DFT results

1. aqueous [Ge(C6H4O2)(OH)2(H2O)], trigonal bipyramidal, singlet, ligand bound by 2 phenolic O; ligand, in any protonation state: catecholate: B3LYP-D4/C-PCM with no outer waters shortest bond length from Ge to the ligand's phenolic O 1.832 Å, longest bond length from Ge to the ligand's phenolic O 1.877 Å, bond length from Ge to hydroxide 1.782 Å, bond length from Ge to water 2.077 Å